Calculated properties

| Crystal | Symmetry | System | Functional | Remark | d$_{min}$(B–S), q = +1 [Å] | B dopant offset from the lattice site at q = +1 [Å] | d$_{min}$(B–Ge), q = -1 [Å] | B dopant offset from the lattice site at q = -1 [Å] | d$_{min}$(B–Ge), q = -3 [Å] | B dopant offset from the lattice site at q = -3 [Å] |
|---|---|---|---|---|---|---|---|---|---|---|
| Ge$_{4}$SeS$_{3}$ | #2 | B dopant on a Se site ($\mathrm{B_{Se}}$), chemically ordered alloy | r2SCAN+rVV10 | this charge state isn't settled | 1.83 | 2.15 | 2.03 | 0.35 | 2.10 | 0.20 |